HSE06 ΔSCF on r²SCAN+rVV10 geometries run on hydroxylated monoclinic HfO2(001) surface (7.6 bridging OH/nm²), surface O atom (bonded to H and 2 Hf; 0.2 Å below the adsorbate-free surface's top heavy atom) beside reacted NF3 (split into NO (with O from the slab, on O) and 3 × F (on Hf)), coverage 0.95 per nm² (remark: its lab check passed, but had no case like this; other products may be lower) finished: core-level O 1s binding energy (from the vacuum level of the adsorbate-free surface, calibrated to one measured line) = 537.53 eV, core-level O 1s binding-energy shift (relative to the substrate's own line) = 2.22 eV